BAs (F-43m), in tension along [211], other stresses relaxed by r2SCAN meta-GGA -> minimum B–As distance at maximum stress among atoms that are neighbors in the unstrained crystal 2.06 Å, max. B-As interatomic distance at max. stress (zero-strain neighbor list) 2.41 Å
amorphous In2O3, O atom (bonded to 3 In; 3.15 Å from the defect) at interstitial H (charge -1; as H on metal; nearest metals In at 1.9 Å, In at 2.8 Å, In at 2.8 Å, In at 3.1 Å and In at 3.5 Å) by r2SCAN meta-GGA (remark: not checked against measurements; a learned potential made the glass; usually not the lowest form at this charge; without the cell's charged background, about 0.2 eV higher per unit of positive charge; with the core hole its sign may differ) -> initial-state O 1s core-level binding energy shift relative to the O average in the defect-free film -0.49 eV, initial-state oxygen 1s core-electron binding energy minus that of the same atom without the defect -0.12 eV
dissociation of adsorbed Si3H8 into SiH3SiH2SiH2* and H* on Si-terminated MoSi2(112) (tetragonal phase) bearing 1.8 C6H6 per nm², 1.65 nm² cell by r2SCAN+rVV10//rev-vdW-DF2 (remark: the same calculation in rev-vdW-DF2 missed its lab check on clean surfaces' barriers; any barrier to entering the layer is left out) -> energy of the activated complex relative to the reactant in the gas phase 0.12 eV
m-zirconium dioxide, Ca replacing Zr next to Ti replacing Zr, charge -1, spin 1/2, about C1 symmetry, nucleus: O with 3 Zr at 2.16 to 2.20 Å and 1 O at 2.17 Å, with the most spin by PBEsol on HSE06 geometries (remark: this charge is never the stable one) -> isotropic hyperfine interaction with the oxygen-17 nucleus -45.0 MHz, ¹⁷O anisotropic hfi parameter (A∥ − a)/2 -78.2 MHz, ¹⁷O quadrupole coupling constant -7.13 MHz, integrated spin magnetization in the atom's Voronoi volume 0.501 electrons
N2H4(ad) → NH2NH(ad) + H(ad) on Cp/Ir(211) (Cp precoverage 1.6 × 10¹⁴ cm⁻²), 1.82 nm² cell by r2SCAN+rVV10//rev-vdW-DF2 (remark: not checked against measurements) -> energy of reaction with all species adsorbed separately -0.80 eV
zinc-blende silicon carbide, vanadium replacing Si, in its lowest form at each charge by DD-r2SCAN (remark: not checked against measurements) -> diagonal component of the isotropic elastic dipole tensor, P11 = P22 = P33 (charge state +1, EF at VBM, positive for lattice expansion) 2.7 eV
BN (F-43m), interstitial Ge, in the lowest form on its migration path by HSE06 hybrid DFT (remark: a rival form or path lies close; not checked against measurements) -> relaxation volume in charge state +2 with the Fermi level at the valence band maximum 20.7 Å³, relaxation volume for q = +2, EF at the CBM 21.8 Å³
aqueous cleavage of the Zr-O bond of Zr(OSiH3)2(OH)-OSiH3 (a cluster model of a silicate of Zr) by acid hydrolysis with H3O⁺, 3 further explicit waters, etchant at 1 mol/L, hydrolysis by ωB97M-V/C-PCM//B3LYP-D4 (remark: this method missed its lab check; the change with temperature is unreliable; the metal has fewer neighbors than in many solids, so may react far more easily than its film; the metal may hold too few waters; ωB97M-V's barriers on metals are below measured ones; forms with a further bridge, which can be much lower, were left out) -> per-bond log10 TST rate (rate in s⁻¹) for 1 M etchant at T = 80 °C 6.6, per-bond log10 TST rate (rate in s⁻¹) for 1 M etchant at T = 160 °C 7.9
o-hafnia (Pca21), Sc replacing Hf, charge 0, spin 1/2, about C1 symmetry, nucleus: O with 1 Sc at 2.16 Å and 2 Hf at 2.24 to 2.25 Å, with the most spin by r2SCAN on HSE06 geometries (remark: a lower, rearranged state exists; the electron may be partly the host's own; in a test radical the isotropic part was over 25% off the all-electron value) -> isotropic hyperfine interaction with the oxygen-17 nucleus -87.3 MHz, ¹⁷O anisotropic hfi parameter (A∥ − a)/2 -108 MHz
Ge (Fd-3m) with Pb on 0.781% of the Ge sites (3.4×10²⁰ cm⁻³), periodic array of neutral dopants, at the undoped r2SCAN lattice, no spin-orbit coupling, conduction band edge taken at L by r2SCAN meta-GGA (remark: not checked against measurements) -> Γ-valley energy relative to the conduction band minimum in the undoped host -0.062 eV, Δ(EΓ − Ec) of the Γ conduction valley on doping 0.003 eV, Δ-valley energy at 0.81 Γ–X relative to the CBM (undoped) 0.346 eV, change from undoped to doped in the band-edge-referenced energy of the conduction valley 0.81 of the way from the zone centre to X -0.002 eV
Ni2Al3 (P-3m1), Os replacing Ni by PBEsol on r2SCAN geometries (remark: not checked against measurements) -> heat of solution of osmium (references: bulk Os and bulk Ni) 1.18 eV
amorphous indium-zinc oxide (1:2 In:Zn), In atom (neighbours O at 2.08, 2.14, 2.15 and 2.18 Å; H at 1.87 Å; nearest metal In at 3.10 Å; 1.87 Å from the defect) at an O vacancy holding two H (charge 0; as two H on metals; the missing O was bonded to 2 In and 2 Zn; nearest metals In at 2.1 Å, Zn at 2.2 Å, Zn at 2.4 Å, In at 2.8 Å and Zn at 3.0 Å) by r2SCAN meta-GGA (remark: not checked against measurements; a learned potential made the glass; includes a lasting rearrangement of the glass; with the core hole its sign may differ) -> initial-state In 1s core-level binding energy shift relative to the In average in the defect-free film 0.20 eV, initial-state indium 1s core-electron binding energy minus that of the same atom without the defect 0.42 eV
pristine ruthenium (0001) substrate, O atom (bonded to C and Si, and to Ru of the surface; one of 2 alike) of intact adsorbed Si(nPr)(OMe)3, coverage 0.63 per nm² by r2SCAN ΔSCF on r2SCAN+rVV10 geometries (remark: its lab check passed, but had no case like this) -> O 1s BE (vs. EF, one-point calibration to experiment) 532.95 eV
purple plague (Fm-3m), one B atom captured by the Al monovacancy, B next to 7 Al and 1 Au, one Au atom moved from its own site to a site of Al, including the vacancy's formation, B taken from α-rhombohedral B, removed Al referred to the pure element by RPBE on rescaled r2SCAN geometries (remark: not checked against measurements) -> dissolution energy neglecting zero-point vibrations 2.20 eV
amorphous gallium-zinc oxide (2:1 Ga:Zn), O atom (bonded to 1 Ga and 3 Zn at 1.86 to 2.11 Å), defect-free, quenched sample 5 by r2SCAN meta-GGA (remark: such values missed their lab check; a learned potential made the glass) -> oxygen-17 quadrupolar coupling C_Q -2.21 MHz, quadrupolar asymmetry 0.70
amorphous mixed oxide of indium, gallium and zinc in the atomic proportions 1:4:1, Zn atom (bonded to 4 O; 2.38 Å from the defect) at interstitial H (charge +1; as a hydroxyl; nearest metals Zn at 2.4 Å, Ga at 2.5 Å, Ga at 2.5 Å, In at 2.7 Å and In at 2.8 Å) by LAK on r2SCAN geometries (remark: such values missed their lab check; a learned potential made the glass) -> zinc-67 quadrupolar coupling C_Q -15.2 MHz
Mo growth on Mo(321) by thermal ALD with sequential exposures to MoO2(acetylacetonate)2 and SiH4, doses: 10 Pa for 2 s then 100 Pa for 10 s, with 5 s purges, acac: acetylacetonate by a mean-field microkinetic model on rev-vdW-DF2 (worse than guessing on published processes) (remark: this model missed its lab check; every site acts as a step edge in the model; the precursor already loosens a ligand as it lands; the model has no sink for the precursor's carbon, so any that stays limits growth; saturation is unsure, as dense layers rebuild the surface; no growth of Mo, with solid SiC favoured; that may be false, as this functional puts deposition too far uphill) -> net Mo deposition per ALD cycle at 200 °C 0.00 atoms/nm²
atomic I adsorbed on Si-terminated MnP-type RhSi(011) (axes b < a < c) precovered with 4.4 PF3 per nm², 1.58 nm² cell by rev-vdW-DF2 (remark: this method missed its lab check on clean surfaces) -> adsorption energy ΔE_ads (exothermic negative) -2.20 eV, E_ads − E_ads(clean surface), positive if weaker 0.37 eV
gallium phosphide, O replacing P next to O replacing P, charge +2, C2v symmetry, atom: one of the defect's two O, with 3 Ga as neighbours by r2SCAN meta-GGA -> largest eigenvalue of the on-site force-constant matrix (all other atoms held fixed) 10.3 eV/Å², second-largest eigenvalue of the single-atom Hessian (all other atoms frozen) 9.13 eV/Å², smallest eigenvalue of the on-site force-constant matrix with all other atoms held fixed 4.29 eV/Å²
substitutional In on the P site near the interface of In0.5Ga0.5As grown pseudomorphically on InP(001), 5.2 Å into the InP from interface 1, at a site bonded to 4 In, Fermi level at the VBM of In0.5Ga0.5As, against tetragonal In and black P by HSE06 hybrid DFT (remark: one site in one model; a hybrid's energy for a metal is a doubtful reference; not checked against measurements) -> ΔEf, charge state +1 2.87 eV, ΔEf, charge state 0 3.01 eV, ΔEf, charge state -1 3.48 eV, ΔEf, charge state -2 4.36 eV
OH/H-terminated AlN(10-10) (one OH on each surface Al, one H on each surface N), band of the Al-O stretch of OH bonded to Al (mixed with the bend of OH bonded to Al; 3 modes per cell) at the reacting site before the step O-H* + Hf(NMe2)4 → O-Hf(NMe2)3* + HNMe2, 0.9 nm² cell by DFT (PBEsol) (remark: not checked against measurements; rough, from few k-points) -> in-plane IR intensity per cell (x + y) 180 km/mol
cubic Sc2O3 (Ia-3), vacancy of O next to interstitial H, charge -1, C1 symmetry, atom: the defect's H, with 3 Sc and 2 O as neighbours by r2SCAN meta-GGA -> Einstein frequency along the stiffest axis (all other atoms fixed) 1508 cm-1, Einstein wavenumber along the intermediate principal axis (all other atoms fixed) 1000 cm-1, single-atom vibrational frequency in the softest direction with all other atoms frozen 686 cm-1
silicon carbodiimide nitride (Aea2), Cr interstitial, with chemical potentials relative to the elements of -1.75 eV for Cr by r2SCAN with HSE06 band edges (remark: a lower state may be missing; the host itself is unstable; the chemical potentials are unsure; not checked against measurements) -> ΔEf(q = +1) with the Fermi energy at the VBM 0.97 eV, ΔEf(q = 0) with the Fermi energy at the VBM 3.96 eV, ΔEf(q = -1) with the Fermi energy at the VBM 7.73 eV, ΔEf(q = -2) with the Fermi energy at the VBM 12.27 eV, formation energy for EF in the middle of the band gap 3.86 eV
GaSe multilayer of 4 layers stacked AbbA-CaaC-AccA-CbbC, sites lettered from the bottom, anions in capitals by optB86b-vdW (remark: not checked against measurements) -> average electrostatic potential at the atoms of layer 2 relative to those of layer 1 (layers numbered from the bottom) 36.0 mV, average electrostatic potential at the atoms of layer 3 relative to those of layer 2 (layers numbered from the bottom) 0.0 mV, average electrostatic potential at the atoms of layer 4 relative to those of layer 3 (layers numbered from the bottom) -36.0 mV
Co_Al at the Σ11 (113)[1-10] symmetric tilt boundary in L1_2-ordered Al3Sc, substituting for Al 2.5 Å from the boundary plane, one solute atom per 1.11 nm² by r2SCAN meta-GGA (remark: not checked against measurements) -> segregation energy relative to a substitutional site in bulk Al3Sc (negative = favorable segregation) 0.20 eV
amorphous gallium-zinc oxide (1:2 Ga:Zn), Zn atom (bonded to 4 O; 2.46 Å from the defect) at interstitial H (charge +1; as a hydroxyl; nearest metals Zn at 2.4 Å, Zn at 2.5 Å, Ga at 2.6 Å, Zn at 2.7 Å and Ga at 3.4 Å) by r2SCAN meta-GGA (remark: not checked against measurements; a learned potential made the glass; includes a lasting rearrangement of the glass; without the cell's charged background, about 0.2 eV higher per unit of positive charge; with the core hole its sign may differ) -> initial-state Zn 1s core-level binding energy shift relative to the Zn average in the defect-free film 0.02 eV, initial-state zinc 1s core-electron binding energy minus that of the same atom without the defect 0.11 eV
NH3-assisted Si(NH2)F2-N(SiH3)2 + H2O reaction (aqueous Si–N cleavage, silicon nitride cluster model), 3 further explicit waters, etchant at 1 mol/L, an alternative to the lowest path found, associative path by ωB97M-V/C-PCM//B3LYP-D4 (remark: this method missed its lab check; ωB97M-V's Si-N barriers are far below those from measured etch rates) -> Gibbs energy of activation at 25 °C taken as the largest increase from the reactants or any preceding minimum 41.8 kJ/mol
amorphous Ga-Zn oxide (Ga:Zn = 1:5), O atom (bonded to 4 Zn at 1.96 to 2.03 Å), defect-free, quenched sample 4 by r2SCAN meta-GGA (remark: such values missed their lab check; a learned potential made the glass) -> oxygen-17 quadrupolar coupling C_Q 3.40 MHz, quadrupolar asymmetry 0.41
wurtzite Al0.86Sc0.14N(0001) capacitor with shorted WSi2(110) electrodes, 8 cation planes thick, ordered alloy with zigzag chains of the rarer cation, tetragonal WSi2 strained to fit the film, abrupt single-domain model by r2SCAN+rVV10 (remark: not checked against measurements) -> average out-of-plane polar off-centering of cations relative to anions in the bulk 0.56 Å
gallium nitride, F interstitial next to the F interstitial, charge -2, Cs symmetry, local vibrational mode: the 3rd highest of 3 found about its light atoms, shared by the defect's F and F, in a phonon gap by r2SCAN meta-GGA (remark: its lab check passed, but had no case like this) -> harmonic frequency 354 cm-1, harmonic vibrational frequency (72-site supercell, single k-point) 357 cm-1
otherwise H-passivated C(111) diamond surface, reaction SiH2(g) → SiH2* (addition to dangling bonds; the Si atom bridges the two sites) at two neighbouring top atoms (bare C and bare C), 0.88 nm² cell by HSE06-D3(BJ)//r2SCAN+rVV10 (remark: not checked against measurements; a structure isn't fully relaxed; its electronic state is in doubt; one of the step's bonds has already formed) -> energy of adsorption before reaction, with negative values for bound states -2.95 eV
CF2 adsorbed on fluorinated anatase TiO2(001), with 4.7 terminal F per nm², coverage 0.78 per nm², reacted: split into CF (on O and Ti) and F (on Ti), 1 C-F bond opened by r2SCAN+rVV10 (remark: not checked against measurements; the real surface's reconstruction is left out; other products may be lower) -> reactive adsorption energy E_ads vs. gas-phase adsorbate (more negative = stronger binding) -2.18 eV